DFT results

- In-Ga-Zn oxide (amorphous, 4:1:1 metal atomic ratio), O atom (bonded to 3 In and 1 Zn; 3.55 Å from the defect) at interstitial H (charge -1; as a hydroxyl; nearest metals In at 2.6 Å, In at 2.6 Å, Zn at 2.7 Å, In at 2.8 Å and In at 2.8 Å): LAK on r²SCAN geometries (remark: such values missed their lab check; a learned potential made the glass; metals trap two of the electrons, and in HSE06 such forms are almost never as stable as charge +1) C_Q(¹⁷O) -2.69 MHz
- gas-phase dissociation AlMe(SiH3) → Al(SiH3) + CH3: B2GP-PLYP-D3(BJ)//ωB97X-D3(BJ) (remark: not checked against measurements) bond dissociation energy at 0 K 2.05 eV
- amorphous SiCN:H dielectric whose H atomic fraction is 39% (represented by Si$_{36}$N$_{22}$C$_{28}$H$_{54}$), reaction Si-N + H2S → Si-SH + H-N of one molecule with one Si-N bond, site: one bond selected for low TS energy, length: 1.71 Å, attacked Si neighbours: 4 N, leaving N neighbours: 1 H + 2 Si, angles to the bond at N: 112°, 127°: transition-state theory on r²SCAN+rVV10 (remark: not checked against measurements; the glass is a bond-switching model; rough, as the saddle's unstable mode wasn't resolved; the attacked bond doesn't fully break; a higher saddle may lie on the way; the product is barely a minimum; no tunnelling or back reaction) log10 of the pre-exponential factor in s⁻¹ at 900 °C, including the zero-point contribution 10.8
- α-cristobalite SiO$_2$(101) at a coverage of 4.9 NH$_2$ nm⁻², band of the N-H stretch of weakly hydrogen-bonded NH2 bonded to Hf and Si (one mode per cell) at the reacting site after the step N-H* + Hf(NEtMe)4 → N-Hf(NEtMe)3* + HNEtMe, 1.6 nm² supercell: rev-vdW-DF2 (remark: not checked against measurements; one of several forms of this termination; the product may have lower forms) IR intensity per cell with the field normal to the surface 0.9 km/mol
- amorphous indium gallium oxide with an atomic In:Ga ratio of 3:1, In atom (neighbours O at 2.05, 2.10, 2.11, 2.11 and 2.22 Å; nearest metal In at 3.16 Å; 4.99 Å from the defect) at an O vacancy (charge +1; the missing O was bonded to 2 In and 2 Ga; nearest metals Ga at 1.8 Å, Ga at 2.2 Å, In at 2.5 Å, In at 2.6 Å and In at 3.6 Å): HSE06 on r²SCAN geometries (remark: not checked against measurements; a learned potential made the glass; it may ionize in a larger cell; this method's Ga and In couplings were 30 to 70% too small in two measured radicals; the isotropic part lacks core polarization; this form is never the stable one in HSE06) ¹¹⁵In isotropic hyperfine coupling constant 189 MHz, ¹¹⁵In hyperfine interaction along the principal axis of weakest coupling 186 MHz, principal value of A(¹¹⁵In) with the second-largest magnitude 186 MHz, largest-magnitude principal value of the ¹¹⁵In hyperfine tensor 196 MHz
- gallium- and lanthanum-codoped wurtzite AlN, with 4.17% and 4.17% of cation sites occupied, respectively, fully relaxed, single Al$_{44}$Ga$_2$La$_2$N$_{48}$ SQS, single domain: HSE (remark: not checked against measurements) C$_{11}$ 364 GPa, C$_{12}$ 138 GPa, C$_{13}$ 110 GPa, C$_{33}$ 359 GPa, C$_{44}$ 107 GPa
- gas-phase silylation reaction MoO$_2$F$_2$ + Si$_2$H$_6$ → MoO$_2$(SiH$_3$)F + SiH$_3$F: transition-state theory with Eckart tunneling on ωB97M-V//ωB97X-D3(BJ) (remark: not checked against measurements) high-pressure-limit log₁₀(reaction efficiency per collision) at 100 °C -23.2, high-pressure-limit log₁₀(reaction efficiency per collision) at 200 °C -19.4, high-pressure-limit log₁₀(reaction efficiency per collision) at 300 °C -16.9, high-pressure-limit log₁₀(reaction efficiency per collision) at 400 °C -15.1
- SiF$_3$I_ads → SiF$_3$_ads + I_ads on silicon-terminated TaSi$_2$(10-12): harmonic transition-state theory on r²SCAN+rVV10//rev-vdW-DF2 (remark: the same calculation in rev-vdW-DF2 missed its lab check on barriers) base-10 logarithm of the forward reaction rate constant in s⁻¹ at 200 °C 9.4, base-10 logarithm of the forward reaction rate constant in s⁻¹ at 300 °C 9.9, base-10 logarithm of the forward reaction rate constant in s⁻¹ at 400 °C 10.3, log10 of the reactive sticking probability at 300 °C -3.4